Simulation summary

Task: estimate the r2SCAN meta-GGA result for CuHg2BSe4 [I-4].
Answer: ρ_calc 7.33 g cm⁻³, formation energy with respect to competing phases 39 meV/atom and crystal binding energy relative to isolated atoms 2.84 eV atom⁻¹

Q: What does r2SCAN meta-GGA give for Ti16Sn3VO40 [P1]?
A: The ρ_calc is 4.69 g cm⁻³, the formation energy with respect to competing phases is 27 meV/atom and the crystal binding energy relative to isolated atoms is 6.43 eV atom⁻¹.

Q: What does r²SCAN+U+rVV10 give for SrMn2F6 [Pnma]?
A: The ρ_calc is 4.05 g cm⁻³ and the formation energy with respect to competing phases is 12 meV/atom.

Q: What does r2SCAN meta-GGA give for Ca2RhZn6 [R-3m]?
A: The ρ_calc is 6.01 g cm⁻³, the formation energy with respect to competing phases is 30 meV/atom, the crystal binding energy relative to isolated atoms is 2.39 eV atom⁻¹ and the density of states at the Fermi level is 0.44 per eV per atom.